Computed values

* HfWZr2Si4 in Pmm2: HISS density of states within about 0.2 eV of the Fermi energy 0.328 states/eV per atom